Calculated properties

Task: estimate the HSE06 result for WOBr3 (Immm).
Answer: theoretical least direct gap 1.28 eV